compound & system & functional & remark & calculated mean energy of the Ti d level in the gap (above the valence band edge) [eV] & calculated bottom of the Ti d level in the gap (above the valence band edge) [eV] & calculated top of the Ti d level in the gap (above the valence band edge) [eV] & filling of the Ti d level in the gap [%] & share on Ti of the Ti d level in the gap [%] \\
\hline
rutile GeO2 (P42/mnm) with Ti on 6.25% of the Ge sites (2.2×10²¹ cm⁻³) & periodic array of neutral dopants, at the undoped r2SCAN lattice, no spin-orbit coupling & TASK on r2SCAN geometries & not checked against measurements & 3.16 & 3.10 & 3.21 & 0.0 & 87 \\